Computed values

Compound  Space group  Theory  Remark  Result
CaBe2As2  P-3m1  r2SCAN  -  mass density 3.92 g/cc; ΔE vs. competing phases -105 meV/atom; energy of cohesion 3.84 eV per atom
AlF<sub>3</sub>(01−12) covered by Ti(0001)  -  r2SCAN+rVV10 with HSE06 band edges  -  n-type barrier height 2.97 eV
Nb(110)/CsCl(110)  -  r2SCAN+rVV10 with HSE06 band edges  this method failed a lab check: a barrier's change between two metals on one substrate  n-type barrier height 1.41 eV; p-type barrier height 5.18 eV
Ta(110) on a ZnO<sub>2</sub>H<sub>2</sub>(001) substrate  -  r2SCAN+rVV10  this method failed a lab check: work of separation  W<sub>sep</sub> 2.41 J/m^2
Pcca BiGaO3(010) on P4/ncc Sr3SiO5(110)  -  r2SCAN+rVV10  -  W<sub>sep</sub> 0.975 J/m^2; shortest nearest-neighbour distance across the interface 2.04 Å; interface dipole potential step ΔV 0.638 eV
Li(100) on an Al<sub>2</sub>TiO<sub>5</sub>(011) substrate  -  r2SCAN+rVV10  -  shortest nearest-neighbour distance across the interface 1.87 Å; interface dipole potential step ΔV -0.368 eV
Bi<sub>2</sub>Te<sub>2</sub>S(0001) on a ferroelectric orthorhombic HfO<sub>2</sub>(100) substrate  -  r2SCAN+rVV10  -  W<sub>sep</sub> 0.339 J/m^2; shortest nearest-neighbour distance across the interface 3.20 Å; interface dipole potential step ΔV -0.450 eV
tetragonal ZrO<sub>2</sub>(001) on a Li<sub>3</sub>NbO<sub>4</sub>(100) substrate  -  r2SCAN+rVV10 with HSE06 band edges  -  valence-band edge of ZrO<sub>2</sub> above that of Li<sub>3</sub>NbO<sub>4</sub> 0.727 eV; conduction-band edge of ZrO<sub>2</sub> above that of Li<sub>3</sub>NbO<sub>4</sub> 0.935 eV
Al<sub>3</sub>Sn/amorphous HfO<sub>2</sub>  -  r2SCAN  a learned potential made the glass  electrode work function (WF) after interface cleavage 4.18 eV; W<sub>sep</sub> (unrelaxed) 1.77 J/m^2
LaNi<sub>2</sub>(110)/Y<sub>2</sub>O<sub>3</sub>(110)  -  r2SCAN+rVV10 with HSE06 band edges  this method failed a lab check: a barrier's change between two metals on one substrate  n-type barrier height 1.36 eV; p-type barrier height 4.32 eV
Zr<sub>5</sub>Te<sub>4</sub>(100) on a TmTl(110) substrate, coincidence cell 2  -  r2SCAN+rVV10  -  W<sub>sep</sub> 1.13 J/m^2; shortest nearest-neighbour distance across the interface 2.87 Å; CPD -0.442 eV
RuAl(110)/VFeSb(110)  -  r2SCAN+rVV10 with HSE06 band edges  this method failed a lab check: a barrier's change between two metals on one substrate  n-type barrier height 0.817 eV; p-type barrier height 0.628 eV
N-terminated ε-TaN-type TaN(11−21) covered by Cu(111)  -  r2SCAN+rVV10  -  W<sub>sep</sub> 2.41 J/m^2; interfacial work of adhesion (bounded above by 2γ of the metal) 2.41 J/m^2; Young–Dupré contact angle 72.6 degrees; interface spacing 1.23 Å
AlSb(110) on a CsH(100) substrate  -  r2SCAN+rVV10  -  W<sub>sep</sub> 0.164 J/m^2; shortest nearest-neighbour distance across the interface 3.61 Å; interface dipole potential step ΔV 0.866 eV
NaErS<sub>2</sub>(0001) on an Ag<sub>2</sub>BaS<sub>2</sub>(0001) substrate  -  r2SCAN+rVV10 with HSE06 band edges  4f levels left out  valence-band edge of NaErS<sub>2</sub> above that of Ag<sub>2</sub>BaS<sub>2</sub> -0.946 eV; conduction-band edge of NaErS<sub>2</sub> above that of Ag<sub>2</sub>BaS<sub>2</sub> 0.205 eV
SrNb<sub>4</sub>O<sub>6</sub>(001) on a Si<sub>2</sub>N<sub>2</sub>O(010) substrate  -  r2SCAN+rVV10  -  shortest nearest-neighbour distance across the interface 1.63 Å; interface dipole potential step ΔV -1.89 eV